First-principles data

Q: What does DD-PBE0 on HSE06 geometries give for the (Sn_{Si}–Ga_{Si}) defect complex in quartz (SiO2) [P3221, trigonal] (charge 0, spin 1/2, about C1 symmetry, nucleus: Si with 4 O at 1.60 to 1.62 Å, 4.68 Å from the atom with the most spin) (remark: the isotropic part lacks core polarization)?
A: The A_iso(²⁹Si) is 0.61 MHz and the anisotropic ²⁹Si hyperfine constant b (A∥ = a + 2b) is -0.12 MHz.

Task: estimate the HSE06 on r2SCAN+rVV10 geometries result for ZnS:Mg (41.7 cat%), layered hexagonal structure with the layers fixed flat (relaxed lattice parameters and positions (zero stress), one Zn28Mg20S48 SQS, no configurational averaging) (remark: not checked against measurements).
Answer: valence band offset relative to the wurtzite phase (anion-aligned) 0.44 eV and E_CBM − E_CBM(wurtzite), aligned at the anions -0.63 eV

Task: estimate the G0W0@ωB97X-D3(BJ)//ωB97X-D3(BJ) result for gaseous ScPhCl2 (name: dichloro(phenyl)scandium) (remark: not checked against measurements).
Answer: BE of occupied level 19 (levels counted from the highest, degeneracies grouped) 26.8 eV and BE of occupied level 20 (levels counted from the highest, degeneracies grouped) 39.5 eV

Q: What does r2SCAN+rVV10//rev-vdW-DF2 give for the surface reaction CH3CH2OH(ads) → CH3CHOH(ads) + H(ads) on Cp-covered Ir(111) (1.9 Cp nm⁻²) (supercell area of 1.61 nm²) (remark: the same calculation in rev-vdW-DF2 missed its lab check on clean surfaces' barriers; the layer has a lower arrangement that the search missed; it binds differently on the clean surface; the clean surface's cell may differ in width)?
A: The difference in gas-referenced transition-state energy between the covered and clean surfaces (covered − clean) is 0.15 eV.